Within r²SCAN+rVV10, polar orthorhombic (Pca21) Hf0.5Zr0.5O2 with Sc on 6.25% of the cation sites and compensating vacancies on 1.56% of the O sites ((111) film at +1% biaxial strain, one quasi-random Hf15Zr15Sc2O63 cell, uniform polarization reversal with the polar and spacer layers swapping roles) is found to have a saddle-point volume per cation site of 33.67 Å³ and a calculated bandgap energy (at the transition state) of 4.3 eV.
antipolar orthorhombic (Pbca) Hf0.5Zr0.5O2 with Ge on 6.25% of the cation sites (clamped to the polar phase's (001) plane at +3% biaxial strain, in its own lowest orientation, one quasi-random Hf15Zr15Ge2O64 cell) was studied in r²SCAN+rVV10, where its volume per cation equals 34.24 Å³ and its σ<sub>∥</sub> (mean in-plane stress, tensile positive) equals 12.1 GPa.
Within r²SCAN+rVV10, polar orthorhombic (Pca21) Hf<sub>0.5</sub>Zr<sub>0.5</sub>O<sub>2</sub> with Co on 6.25% of the cation sites and compensating vacancies on 3.12% of the O sites (0 GPa, one Hf<sub>15</sub>Zr<sub>15</sub>Co<sub>2</sub>O<sub>62</sub> quasirandom supercell, spatially uniform +P to −P switching, cross-plane oxygen motion through Pbcm) is found to have a saddle-point volume per cation site of 32.82 Å³ and a calculated bandgap energy (at the transition state) of 1.6 eV.
Gd,F-codoped t-ZrO<sub>2</sub> (P42/nmc) with 12.5% Gd on the cation sublattice and 6.25% F on the anion sublattice (no applied stress, one SQS realization with cell contents Zr<sub>28</sub>Gd<sub>4</sub>O<sub>60</sub>F<sub>4</sub>) was studied in r²SCAN+rVV10, where its volume per cation equals 34.57 Å³.
Within r²SCAN+rVV10, layered hexagonal (held flat) ZnO with Sr on 16.7% of the cation sites (stress-free, one quasi-random Zn40Sr8O48 cell) is found to have a volume per cation of 24.90 Å³ and an axial ratio of 1.318.
Within r²SCAN+rVV10, Al,Gd-codoped polar orthorhombic (Pca2_1) ZrO<sub>2</sub> with Al on 3.12% and Gd on 3.12% of the cation sites and compensating vacancies on 1.56% of the O sites (no applied stress, one SQS realization with cell contents Zr<sub>30</sub>AlGdO<sub>63</sub>) is found to have a volume per cation of 34.15 Å³ and a mean polar displacement of the anions from their fluorite sites of 0.250 Å.
Within r²SCAN+rVV10, polar orthorhombic (Pca21) HfO2 with Dy on 6.25% of the cation sites and compensating vacancies on 1.56% of the O sites (stress-free, one quasi-random Hf30Dy2O63 cell, uniform polarization reversal with the polar and spacer layers swapping roles) (remark: another path to the same state is lower; 4f levels left out) is found to have a saddle-point volume per cation site of 35.59 Å³ and a calculated bandgap energy (at the transition state) of 4.0 eV.
polar orthorhombic (Pca21) HfO<sub>2</sub> with Mn on 3.12% of the cation sites and compensating vacancies on 1.56% of the O sites (fully relaxed at zero stress, one Hf<sub>31</sub>MnO<sub>63</sub> special quasirandom structure, uniform switching path that exchanges the polar and spacer layers) was studied in r²SCAN+rVV10 (remark: another path to the same state is lower), where its saddle-point volume per cation site equals 35.22 Å³ and its calculated bandgap energy (at the transition state) equals 2.0 eV.
the antipolar Pbca phase of HfO<sub>2</sub> with La and Nb substituted on 12.5% and 12.5% of the cation sites, respectively (no applied stress, one SQS realization with cell contents Hf<sub>24</sub>La<sub>4</sub>Nb<sub>4</sub>O<sub>64</sub>) was studied in r²SCAN+rVV10, where its volume per cation equals 34.10 Å³.
Within r²SCAN+rVV10, magnesium-doped wurtzite ZnO (50% of cation sites) ((0001) film, +3% biaxial strain, Zn<sub>24</sub>Mg<sub>24</sub>O<sub>48</sub> SQS cell, homogeneous polarization switching via the h-BN-like structure) is found to have a saddle-point volume per cation site of 21.44 Å³, a c/a (TS) of 1.324 and a calculated bandgap energy (at the transition state) of 2.5 eV.
Within r²SCAN+rVV10, In,Ta-codoped polar orthorhombic Hf<sub>0.5</sub>Zr<sub>0.5</sub>O<sub>2</sub> (Pca2₁) with 3.12% In and 3.12% Ta on the cation sites (stress-free, one Hf<sub>15</sub>Zr<sub>15</sub>InTaO<sub>64</sub> SQS, homogeneous ferroelectric reversal along the tetragonal-mediated path) is found to have a saddle-point volume per cation site of 33.58 Å³ and a calculated bandgap energy (at the transition state) of 4.5 eV.
Within r²SCAN+rVV10, ZrO<sub>2</sub> in the tetragonal P42/nmc structure with Cd replacing 3.12% of the cations, charge-balanced by vacancies on 1.56% of the O sites (no applied stress, one SQS realization with cell contents Zr<sub>31</sub>CdO<sub>63</sub>) is found to have a volume per cation of 33.62 Å³.
In,Nb-codoped polar orthorhombic ZrO<sub>2</sub> (Pca2₁) with 6.25% In and 6.25% Nb on the cation sites (no applied stress, one SQS realization with cell contents Zr<sub>28</sub>In<sub>2</sub>Nb<sub>2</sub>O<sub>64</sub>) was studied in r²SCAN+rVV10, where its volume per cation equals 33.81 Å³ and its mean polar displacement of the anions from their fluorite sites equals 0.285 Å.
Within r²SCAN+rVV10, wurtzite Al<sub>0.67</sub>Sc<sub>0.33</sub>N doped with Ti (6.25% of cation sites), charge-compensated by cation vacancies (2.08% of cation sites) (no applied stress, one SQS realization with cell contents Al<sub>28</sub>Sc<sub>16</sub>Ti<sub>3</sub>N<sub>48</sub>) is found to have a volume per cation of 23.00 Å³, an axial ratio of 1.457 and an internal parameter u averaged over the cell of 0.4167.
scandium-doped wurtzite AlN (33.3% of cation sites) ((0001) film, +1% biaxial strain, Al<sub>32</sub>Sc<sub>16</sub>N<sub>48</sub> SQS cell, homogeneous polarization switching via the h-BN-like structure) was studied in r²SCAN+rVV10, where its saddle-point volume per cation site equals 20.85 Å³, its c/a (TS) equals 1.347 and its calculated bandgap energy (at the transition state) equals 1.7 eV.
lanthanum-doped wurtzite AlN (25% of cation sites) (cell relaxed to zero stress, single Al<sub>36</sub>La<sub>12</sub>N<sub>48</sub> SQS, lowest-energy polarization inversion path found with no imposed uniformity, 48 f.u.) was studied in r²SCAN+rVV10, where its saddle-point volume per cation site equals 25.40 Å³, its c/a (TS) equals 1.584 and its calculated bandgap energy (at the transition state) equals 2.4 eV.
Within r²SCAN+rVV10, ZrO<sub>2</sub> in the tetragonal P42/nmc structure with Ni replacing 9.38% of the cations, charge-balanced by vacancies on 4.69% of the O sites (no applied stress, one SQS realization with cell contents Zr<sub>29</sub>Ni<sub>3</sub>O<sub>61</sub>) is found to have a volume per cation of 33.05 Å³ and a total magnetization of the cell, spin only, initialized ferromagnetically of 6 Bohr magnetons.
Within r²SCAN+rVV10, polar orthorhombic (Pca21) ZrO<sub>2</sub> with Sc on 6.25% of the cation sites and compensating vacancies on 1.56% of the O sites ((111) film, -1% biaxial strain, Zr<sub>30</sub>Sc<sub>2</sub>O<sub>63</sub> SQS cell, homogeneous polarization switching via the tetragonal phase) is found to have a saddle-point volume per cation site of 33.57 Å³ and a calculated bandgap energy (at the transition state) of 4.2 eV.
gadolinium-doped wurtzite AlN (33.3% of cation sites) ((0001) film, +1% biaxial strain, Al<sub>32</sub>Gd<sub>16</sub>N<sub>48</sub> SQS cell, homogeneous polarization switching via the h-BN-like structure) was studied in r²SCAN+rVV10 (remark: 4f levels left out), where its saddle-point volume per cation site equals 24.70 Å³, its c/a (TS) equals 1.473 and its calculated bandgap energy (at the transition state) equals 1.7 eV.
Within r²SCAN+rVV10, polar orthorhombic (Pca21) HfO2 with La on 6.25% of the cation sites, Ce on 3.12% of the cation sites and compensating vacancies on 1.56% of the O sites (stress-free, one quasi-random Hf29La2CeO63 cell, uniform polarization reversal with the polar and spacer layers swapping roles) (remark: another path to the same state is lower) is found to have a saddle-point volume per cation site of 35.91 Å³ and a calculated bandgap energy (at the transition state) of 2.4 eV.
monoclinic P21/c Hf<sub>0.5</sub>Zr<sub>0.5</sub>O<sub>2</sub> with 6.25% cation-site Ga doping and 1.56% of O sites vacant for charge compensation (polar-phase (001) in-plane lattice, ε<sub>∥</sub> = +1%, this phase in its lowest-energy epitaxial orientation, single quasirandom Hf<sub>15</sub>Zr<sub>15</sub>Ga<sub>2</sub>O<sub>63</sub> supercell) was studied in r²SCAN+rVV10, where its volume per cation equals 34.24 Å³ and its σ<sub>∥</sub> (mean in-plane stress, tensile positive) equals -3.7 GPa.
polar orthorhombic Hf<sub>0.5</sub>Zr<sub>0.5</sub>O<sub>2</sub> (space group 29) with a cation-site Ce fraction of 18.8% (no applied stress, one SQS realization with cell contents Hf<sub>13</sub>Zr<sub>13</sub>Ce<sub>6</sub>O<sub>64</sub>) was studied in r²SCAN+rVV10, where its volume per cation equals 35.00 Å³ and its mean polar displacement of the anions from their fluorite sites equals 0.248 Å.
P42/nmc tetragonal ZrO<sub>2</sub> containing 3.12% zinc and 3.12% tungsten on the metal sites (no applied stress, one SQS realization with cell contents Zr<sub>30</sub>ZnWO<sub>64</sub>) was studied in r²SCAN+rVV10, where its volume per cation equals 33.72 Å³.
Within r²SCAN+rVV10, lanthanum-doped wurtzite Al<sub>0.75</sub>Sc<sub>0.25</sub>N (16.7% of cation sites) (cell relaxed to zero stress, single Al<sub>28</sub>Sc<sub>12</sub>La<sub>8</sub>N<sub>48</sub> SQS, lowest-energy polarization inversion path found with no imposed uniformity, 48 f.u.) is found to have a saddle-point volume per cation site of 26.12 Å³, a c/a (TS) of 1.582 and a calculated bandgap energy (at the transition state) of 2.4 eV.
Within r²SCAN+rVV10, Hf<sub>0.5</sub>Zr<sub>0.5</sub>O<sub>2</sub> in the tetragonal P42/nmc structure with Zn replacing 3.12% of the cations, charge-balanced by vacancies on 1.56% of the O sites (polar-phase (001) in-plane lattice, ε<sub>∥</sub> = +2%, this phase in its lowest-energy epitaxial orientation, single quasirandom Zr<sub>16</sub>Hf<sub>15</sub>ZnO<sub>63</sub> supercell) (remark: the tetragonal cell is distorted, and is tetragonal only on average) is found to have a volume per cation of 34.54 Å³ and a σ<sub>∥</sub> (mean in-plane stress, tensile positive) of 6.8 GPa.
Within r²SCAN+rVV10, sphalerite-structure Al<sub>0.75</sub>Sc<sub>0.25</sub>N:B (2.08 at.% of cations) (no applied stress, one SQS realization with cell contents Al<sub>35</sub>Sc<sub>12</sub>BN<sub>48</sub>) is found to have a volume per cation of 22.39 Å³.
monoclinic P21/c Hf<sub>0.5</sub>Zr<sub>0.5</sub>O<sub>2</sub> with 6.25% cation-site Lu doping and 1.56% of O sites vacant for charge compensation (polar-phase (001) in-plane lattice, ε<sub>∥</sub> = +2%, this phase in its lowest-energy epitaxial orientation, single quasirandom Hf<sub>15</sub>Zr<sub>15</sub>Lu<sub>2</sub>O<sub>63</sub> supercell) was studied in r²SCAN+rVV10, where its volume per cation equals 35.06 Å³ and its σ<sub>∥</sub> (mean in-plane stress, tensile positive) equals 0.1 GPa.
Within r²SCAN+rVV10, the antipolar Pbca polymorph of ZrO<sub>2</sub> containing 3.12% tantalum in its cation sublattice and 1.56% nitrogen in its anion sublattice (no applied stress, one SQS realization with cell contents Zr<sub>31</sub>TaO<sub>63</sub>N) is found to have a volume per cation of 33.57 Å³.
polar orthorhombic ZrO<sub>2</sub> (space group 29) with a cation-site Ce fraction of 6.25% ((111) epitaxial film, +3% biaxial strain, alloy modeled by one Zr<sub>30</sub>Ce<sub>2</sub>O<sub>64</sub> SQS) was studied in r²SCAN+rVV10, where its volume per cation equals 35.55 Å³, its mean polar displacement of the anions from their fluorite sites equals 0.228 Å and its σ<sub>∥</sub> (mean in-plane stress, tensile positive) equals 8.0 GPa.
Within r²SCAN+rVV10, polar orthorhombic (Pca21) HfO<sub>2</sub> with Sr on 3.12% of the cation sites and compensating vacancies on 1.56% of the O sites ((001) film, -1% biaxial strain, Hf<sub>31</sub>SrO<sub>63</sub> SQS cell, homogeneous polarization switching with polar and spacer layers interchanged) is found to have a saddle-point volume per cation site of 32.95 Å³ and a calculated bandgap energy (at the transition state) of 4.5 eV.
Within r²SCAN+rVV10, polar orthorhombic (Pca21) Hf<sub>0.5</sub>Zr<sub>0.5</sub>O<sub>2</sub> with Pb on 6.25% of the cation sites and compensating vacancies on 3.12% of the O sites (0 GPa, one Hf<sub>15</sub>Zr<sub>15</sub>Pb<sub>2</sub>O<sub>62</sub> quasirandom supercell, spatially uniform +P to −P switching, cross-plane oxygen motion through Pbcm) is found to have a saddle-point volume per cation site of 33.13 Å³ and a calculated bandgap energy (at the transition state) of 3.4 eV.
Within r²SCAN+rVV10, polar orthorhombic (Pca21) Hf<sub>0.5</sub>Zr<sub>0.5</sub>O<sub>2</sub> with Mg on 3.12% of the cation sites and compensating vacancies on 1.56% of the O sites (Zr<sub>16</sub>Hf<sub>15</sub>MgO<sub>63</sub> SQS (one configuration), (001) film strained biaxially by 0%, collective polarization reversal, anions crossing the cation planes, Pbcm-mediated) is found to have a saddle-point volume per cation site of 32.81 Å³ and a calculated bandgap energy (at the transition state) of 3.9 eV.